## gas-phase reaction Ni(EtCp)2 → Ni(EtCp)(CH3) + cyclo[C(CH2)CHCHCHCH]
r²SCAN+rVV10//PBE0-D3(BJ) results
remark: the same calculation in ωB97M-V missed its lab check on main-group barriers; the saddle lies below the separated products; a bond opens before this saddle, over an unknown barrier
activation enthalpy ΔH‡ at 298 K, one step: 248.7 kJ/mol

## the gas-phase reaction CH3NH2 → CH2NH + H2
RPBE//PBE0-D3(BJ) results
remark: the same calculation in ωB97M-V missed its lab check on main-group barriers
activation enthalpy ΔH‡ at 298 K, one step: 389.1 kJ/mol

## metathesis reaction SiH₂Cl₂ + SiH₂I₂ → SiHCl₂I + SiH₃I in the gas phase
ωB97M-V//ωB97X-D3(BJ) results
remark: not checked against measurements
ΔH‡(298 K) relative to separated reactants on the singlet surface: 173.2 kJ/mol

## gas-phase protolysis MoO2Cl2 + (CH3)2NNH2 → MoO2(CH3N(CH3)NH)Cl + HCl
r²SCAN-D4//ωB97X-D3(BJ) results
remark: the same calculation in ωB97M-V missed its lab check on activation energies; the saddle lies below the separated products
ΔH‡(298 K) relative to separated reactants on the singlet surface: 0.5 kJ/mol

## gas-phase reaction MoBr4 + NH3 → MoBr3(NH2) + HBr
ωB97M-V//PBE0-D3(BJ) results
remark: not checked against measurements; the barrier from the reactants' complex may be much higher
enthalpy of activation at 298 K (one step, relative to separated reactants): 62.0 kJ/mol
Gibbs free energy of activation at 298 K and 1 bar (one step, relative to separated reactants): 101 kJ/mol
Gibbs free energy of activation at 500 K and 1 bar (one step, relative to separated reactants): 128 kJ/mol
Gibbs free energy of activation at 700 K and 1 bar (one step, relative to separated reactants): 153 kJ/mol

## gas-phase reaction CH3CH2CH2N(CH3)CH3 → HN(CH3)2 + CH3CHCH2
ωB97M(2)//PBE0-D3(BJ) results
remark: the same calculation in ωB97M-V missed its lab check on main-group barriers
activation enthalpy ΔH‡ at 298 K, one step: 282.3 kJ/mol

## gas-phase reaction Zn(OMe)2 + NH3 → Zn(NH2)(OMe) + MeOH
ωB97M-V//PBE0-D3(BJ) results
remark: not checked against measurements; the saddle lies below the separated products; the reactants first form a complex; the barrier from the reactants' complex may be much higher
enthalpy of activation at 298 K (one step, relative to separated reactants): -9.0 kJ/mol
Gibbs free energy of activation at 298 K and 1 bar (one step, relative to separated reactants): 34 kJ/mol
Gibbs free energy of activation at 500 K and 1 bar (one step, relative to separated reactants): 65 kJ/mol
Gibbs free energy of activation at 700 K and 1 bar (one step, relative to separated reactants): 95 kJ/mol

## gas-phase reaction Si(NHtBu)(NMe2)3 → Si(NH2)(NMe2)3 + Me2C=CH2
ωB97M(2)//PBE0-D3(BJ) results
remark: not checked against measurements
ΔH‡_298K for a single step: 295.6 kJ/mol

## gas-phase reaction Ti(CH3CH(CH3)O)4 → Ti(CH3CH(CH3)O)3(CH3) + CH3CHO
RPBE//PBE0-D3(BJ) results
remark: the same calculation in ωB97M-V missed its lab check on main-group barriers
activation enthalpy ΔH‡ at 298 K, one step: 221.9 kJ/mol

## gas-phase reaction Ge2H6 → GeH(GeH3) + H2
PBE0-D3(BJ) results
remark: the same calculation in ωB97M-V missed its lab check
ΔH‡_298K for a single step: 181.0 kJ/mol
entropy of activation at 298 K and 1 bar (one step): 22 J/(mol K)

## gas-phase reaction Hf(MeCp)2Me(OMe) + HF → Hf(MeCp)2F(OMe) + CH4
ωB97M(2)//PBE0-D3(BJ) results
remark: not checked against measurements; the barrier from the reactants' complex may be much higher
enthalpy of activation at 298 K (one step, relative to separated reactants): 8.6 kJ/mol

## gas-phase oxidative addition of CH₃CH₂I to RhCl(PF₃) to form Rh(C₂H₅)ClI(PF₃)
PW6B95-D3(BJ)//ωB97X-D3(BJ) results
remark: the same calculation in ωB97M-V missed its lab check on activation energies; backside and radical paths weren't searched
ΔH‡(298 K) relative to separated reactants on the singlet surface: -56.4 kJ/mol

## gas-phase reaction TeEt2 + NH3 → TeEt(NH2) + C2H6
r²SCAN-D4//PBE0-D3(BJ) results
remark: not checked against measurements; the barrier from the reactants' complex may be much higher
enthalpy of activation at 298 K (one step, relative to separated reactants): 257.6 kJ/mol

## gas-phase reaction CH3N(CH3)CH2CH2NCH2 → HN(CH3)2 + CH2CHNCH2
RPBE//PBE0-D3(BJ) results
remark: the same calculation in ωB97M-V missed its lab check on main-group barriers
activation enthalpy ΔH‡ at 298 K, one step: 193.1 kJ/mol

## gas-phase reaction AlH(CH3)F → Al(CH2)F + H2
r²SCAN-D4//PBE0-D3(BJ) results
remark: the same calculation in ωB97M-V missed its lab check on main-group barriers; the saddle lies below the separated products
activation enthalpy ΔH‡ at 298 K, one step: 295.7 kJ/mol

## gas-phase reaction SiH3N(C(CH3)(NCH3))(CH3) → SiHN(C(CH3)(NCH3))(CH3) + H2
RPBE//PBE0-D3(BJ) results
remark: the same calculation in ωB97M-V missed its lab check on main-group barriers
activation enthalpy ΔH‡ at 298 K, one step: 200.8 kJ/mol

## gas-phase reaction Al(CH3)3 + Si(OH)(OSiH3)3 → Al(CH3)2(OH) + Si(CH3)(OSiH3)3, second reactant: a molecular model of a lone silanol; surface modeled: silica
PW6B95-D3(BJ)//ωB97X-D3(BJ) results
remark: not checked against measurements
ΔH‡(298 K) relative to separated reactants on the singlet surface: 8.3 kJ/mol

## gas-phase reaction Zr(NEtMe)(OMe)3 → ZrH(OMe)3 + MeN=CHMe
PBE0-D3(BJ) results
remark: not checked against measurements; the saddle lies below the separated products
ΔH‡_298K for a single step: 163.7 kJ/mol
entropy of activation at 298 K and 1 bar (one step): -9 J/(mol K)

## gas-phase reaction MoCl5 + Si(CH3)(OSiH3)3 → Mo(CH3)Cl4 + SiCl(OSiH3)3, second reactant: a molecular model of a methyl; surface modeled: a low-k organosilicate
PBE0-D3(BJ)//ωB97X-D3(BJ) results
remark: not checked against measurements
activation enthalpy at 298 K relative to the separated reactants on the doublet surface: 136.7 kJ/mol

## gas-phase reaction InMe2(iPr) → InHMe2 + propene
ωB97M(2)//PBE0-D3(BJ) results
remark: not checked against measurements
ΔH‡_298K for a single step: 150.6 kJ/mol

## gas-phase silylation WH2Cp2 + SiH4 → WH(SiH3)Cp2 + H2
PBE0-D3(BJ)//ωB97X-D3(BJ) results
remark: not checked against measurements
ΔH‡(298 K) relative to separated reactants on the singlet surface: 180.9 kJ/mol

## gas-phase reaction TaCl4(NEtMe) → TaCl4(NHMe) + C2H4
CCSD(T)//PBE0-D3(BJ) results
remark: not checked against measurements
ΔH‡_298K for a single step: 260.5 kJ/mol

## gas-phase protolysis CoCp2 + HCOOH → Co(HCOO)Cp + CpH
PBE0-D3(BJ)//ωB97X-D3(BJ) results
remark: the same calculation in ωB97M-V missed its lab check on activation energies; part of the path wasn't followed, so the barrier may be higher
Δ‡H at 298 K (quartet path, vs. separated reactants): 35.5 kJ/mol

## the gas-phase reaction Zr(MeCp)2Me(OMe) + NH3 → Zr(MeCp)2(NH2)(OMe) + CH4
ωB97M-V//PBE0-D3(BJ) results
remark: not checked against measurements; the barrier from the reactants' complex may be much higher
enthalpy of activation at 298 K (one step, relative to separated reactants): 89.8 kJ/mol
Gibbs free energy of activation at 298 K and 1 bar (one step, relative to separated reactants): 138 kJ/mol
Gibbs free energy of activation at 500 K and 1 bar (one step, relative to separated reactants): 171 kJ/mol
Gibbs free energy of activation at 700 K and 1 bar (one step, relative to separated reactants): 202 kJ/mol